Calculations on the reaction O-H* + Ru(C6H6)(chd) → O-Ru(C6H6)(chd·H)* (Ru(C6H6)(chd) = (benzene)(1,3-cyclohexadiene)ruthenium) at a full inhibitor layer of (dimethylamino)trimethylsilane (bound by SiMe3(NMe2) + H* → SiC3H9* + C2H7N; 2.8 per nm²), less one molecule per cell, on amorphous SiO2 surface bearing 4.1 OH groups per nm² (1.45 nm² surface unit cell, gas-phase pressure of 10 Pa) with transition-state theory on HSE06-D3(BJ)//r2SCAN+rVV10 (remark: not checked against measurements; an unconfirmed saddle; one patch of a glass that a learned potential made; the product can fall back, so it assumes a further step that takes 1 s; the slab has a lower form; with estimated vibrations) yield a log10 of the net rate per site in s⁻¹ at 150 °C, ignoring competing reactions of -17.5, a log10 of the net rate per site in s⁻¹ at 250 °C, ignoring competing reactions of -17.1 and a log10 of the net rate per site in s⁻¹ at 350 °C, ignoring competing reactions of -16.8. With RPBE//rev-vdW-DF2, we obtain for CH3CH(CH3)OH* on TiSi2(131) (C54 phase, Si/Ti termination, cell with a < b < c) (remark: the same calculation in rev-vdW-DF2 missed its lab check) a surface binding energy of the adsorbate, E_b (negative if bound) of -0.77 eV and a formation energy relative to CH4(g), H2O(g) and H2(g) of 1.82 eV. With ωB97M-V//ωB97X-D3(BJ), we obtain for gaseous Ru(allyl)2 (name: bis(allyl)ruthenium) a Ru 4d character of the excess-electron orbital in the relaxed anion of 78 %, a Ru 5s character of the excess-electron orbital in the relaxed anion of 11 %, a C 2p character of the excess-electron orbital in the relaxed anion of 8 % and an rms radius of the added electron's orbital at the anion equilibrium geometry of 1.4 Å. Calculations on a Ga atom (bonded to 4 O; 3.84 Å from the defect) at an O vacancy holding one H (charge -1; as H on metal; the missing O was bonded to 3 In and 1 Zn; nearest metals Zn at 1.6 Å, In at 2.0 Å, In at 2.3 Å, In at 2.5 Å and Ga at 3.6 Å) in amorphous InGaZnO4 with HSE06 on r2SCAN geometries (remark: such values missed their lab check; a learned potential made the glass; metals trap two of the electrons, and in HSE06 such forms are almost never as stable as charge +1) yield a ⁷¹Ga NMR quadrupolar coupling parameter C_Q of 17.6 MHz. With scalar-relativistic PBE0, we obtain for a two-atom system of uncharged Mo and Rh in free space (lowest-lying state found, central collision (b = 0), energy in the centre-of-mass frame) (remark: not checked against measurements) a minimum approach distance at an energy of 1 eV of 1.742 Å, a minimum approach distance at an energy of 3 eV of 1.663 Å, a minimum approach distance at an energy of 10 eV of 1.519 Å, a minimum approach distance at an energy of 30 eV of 1.343 Å, a minimum approach distance at an energy of 100 eV of 1.119 Å and a minimum approach distance at an energy of 300 eV of 0.907 Å. With harmonic transition-state theory on RPBE//rev-vdW-DF2, we obtain for the elementary step CH2NH* → CHNH* + H* on the Al-terminated (110) surface of γ-TiAl a 200 °C forward rate constant, log10(k/s⁻¹) of 10.9, a 300 °C forward rate constant, log10(k/s⁻¹) of 11.3, a 400 °C forward rate constant, log10(k/s⁻¹) of 11.6, a lg(k_rev/s⁻¹) at 300 °C, site-normalised, unit coverages of 7.8 and a common logarithm of the reaction probability per molecule striking the surface from the gas at 300 °C of -0.8. With r2SCAN+rVV10, we obtain for the reaction Si-O + H2 → Si-H + H-O of one molecule with one Si-O bond in low-k organosilicate glass (SiCOH) with a 1:3 CH3:Si ratio (Si30C10O55H30 supercell) (breaking one 1.62 Å bond, chosen for its low saddle-point energy, between an attacked Si with 4 O ligands and a leaving O linking 2 Si at an angle of 122°) (remark: barely checked against measurements; the glass is a bond-switching model; probably about 0.2 eV too low, to judge by coupled cluster on molecules) a TS energy (relative to the isolated molecule and bare glass) of 2.11 eV and a barrier height from the molecule's lowest-energy configuration adjacent to the bond of 2.20 eV. Calculations on the mean line of the regular Hf atoms 3 to 5.5 Å from the metal in the orthorhombic Hf0.5Zr0.5O2 in a stack of metal–insulator–metal stack of o-Hf0.5Zr0.5O2 and two W(001) contacts, enriched in oxygen by 6.0 atoms per nm² with LAK ΔSCF on r2SCAN geometries (remark: one small model of the interface; the stack has a lower, rebuilt form; the oxide's binding energies are probably too high) yield a Hf 4f binding energy relative to gas-phase HfF4 (solid referenced to the Fermi level, gas to the vacuum level) of -8.33 eV. With RPBE ΔSCF on r2SCAN+rVV10 geometries, we obtain for a C atom (bonded to 3 H and N; one of 4 alike) of intact adsorbed SiH2(NMe2)2 on bare NiAl(110) (coverage 1.08 per nm²) (remark: not checked against measurements; the hole is probably overscreened in this small cell) a core-level C 1s binding-energy shift (relative to C bonded to 3 H and N in gaseous SiH2(NMe2)2, after adding the adsorbate-free surface's work function) of -0.40 eV. Calculations on the gas-phase reaction CH2NCCH → CHCNCH + H with a collision-limit estimate on CCSD(T)//PBE0-D3(BJ) with Lindemann falloff (remark: not checked against measurements) yield a log k upper limit (base 10, k in s⁻¹) at 300 °C and 100 Pa N2 of -21.2. With transition-state theory on rev-vdW-DF2//r2SCAN+rVV10 (no better than guessing on published processes), we obtain for the initial uptake of WCl5 after the inhibitor aniline (100 Pa; a full layer wherever it stays) on bare TiN(100) versus amorphous SiO2 with 4.1 OH per nm² (precursor at 10 Pa) (remark: this method missed its lab check on sticking probabilities; first steps on ideal surfaces, not a film's selectivity; one patch of a glass that a learned potential made; the limits are for a further step that takes 1 s or no time; the slab has a lower form; this approach missed its lab check on selectivity; uptake on TiN(100) is rough) a lower bound on log₁₀(r_TiN(100)/r_SiO2) at 250 °C of -18.0, a lower bound on log₁₀(r_TiN(100)/r_SiO2) at 400 °C of -17.2, a lower bound on log₁₀(r_TiN(100)/r_SiO2) at 550 °C of -16.8, an upper end of the estimated range of log10 of the TiN(100)-to-SiO2 uptake rate ratio at 250 °C of 1.3, an upper end of the estimated range of log10 of the TiN(100)-to-SiO2 uptake rate ratio at 400 °C of 2.0 and an upper end of the estimated range of log10 of the TiN(100)-to-SiO2 uptake rate ratio at 550 °C of 2.2. With RPBE, we obtain for MoSi2 (I4/mmm) (C11b structure, uniaxial compression along [001], all other stress components relaxed) (remark: past the first instability in r2SCAN) a true compressive stress at 30% compression of 391.7 GPa.